CCSD(T)//ωB97X-D3(BJ) gives the reaction NH2I(g) + e⁻ → NHI⁻(g, weakly bound fragment complex) + H(g) (remark: not checked against measurements; a ground state's spin is unsure) a thermodynamic energy threshold E_thr at 0 K of 2.41 eV.
ωB97M-V//ωB97X-D3(BJ) gives the CF3N⁺ (rearranged) + O + 2e⁻ channel in the electron ionization of gas-phase CF3NO (parent molecule: trifluoronitrosomethane) a thermodynamic energy threshold E_thr at 0 K of 16.12 eV.
B2GP-PLYP-D3(BJ)//ωB97X-D3(BJ) predicts that the gas-phase dissociative electron attachment e⁻ + MoPhF5 → MoF5 + Ph⁻ (remark: not checked against measurements) has a thermodynamic energy threshold E_thr at 0 K of 0.59 eV.
B2GP-PLYP-D3(BJ)//ωB97X-D3(BJ) predicts that the gas-phase dissociative ionization e⁻ + GeF4(SMe2) → GeF3(SMe2) + F⁺ + 2 e⁻ (remark: not checked against measurements) has a thermodynamic energy threshold E_thr at 0 K of 22.43 eV.
ωB97M-V//ωB97X-D3(BJ) predicts that the electron-impact fragmentation of ReO2F2 gas into the cation ReOF2⁺ and the atomic anion O⁻ (remark: not checked against measurements; a ground state's spin is unsure) has a thermodynamic energy threshold E_thr at 0 K of 13.68 eV.
B2GP-PLYP-D3(BJ)//ωB97X-D3(BJ) gives the gas-phase dissociative ionization e⁻ + SiH2(OEt)2 → SiH(OEt)2 + H⁺ + 2 e⁻ (remark: not checked against measurements) a thermodynamic energy threshold E_thr at 0 K of 17.53 eV.
ωB97M-V//ωB97X-D3(BJ) predicts that the CFClI⁺ + F + 2e⁻ channel in electron ionization of gaseous CF2ClI has a thermodynamic energy threshold E_thr at 0 K of 12.69 eV.
r²SCAN-D4//ωB97X-D3(BJ) gives the electron-impact fragmentation of GeF2Cl2 gas into the cation GeF2Cl⁺ and the atomic anion Cl⁻ (remark: not checked against measurements) a thermodynamic energy threshold E_thr at 0 K of 9.80 eV.
r²SCAN-D4//ωB97X-D3(BJ) predicts that the gas-phase dissociative electron attachment e⁻ + SiCl2(OMe2) → SiCl2⁻ + Me2O (remark: not checked against measurements) has a thermodynamic energy threshold E_thr at 0 K of -0.68 eV.
PBE0-D3(BJ)//ωB97X-D3(BJ) predicts that the gas-phase dissociative ionization e⁻ + GeCl(OMe) → GeCl + OCH3⁺ (rearranged) + 2 e⁻ (remark: not checked against measurements) has a thermodynamic energy threshold E_thr at 0 K of 11.11 eV.
r²SCAN-D4//ωB97X-D3(BJ) gives the gas-phase dissociative ionization e⁻ + BBr3(NCMe) → BBr2(NCMe)⁺ + Br + 2 e⁻ (NCMe: acetonitrile) (remark: not checked against measurements) a thermodynamic energy threshold E_thr at 0 K of 9.25 eV.
B2GP-PLYP-D3(BJ)//ωB97X-D3(BJ) predicts that the gas-phase dissociative electron attachment e⁻ + Ru(CO)3(CNMe) → Ru(CO)3 + CNMe⁻ (as loosely held pieces) (CNMe: methyl isocyanide) (remark: not checked against measurements) has a thermodynamic energy threshold E_thr at 0 K of 2.33 eV.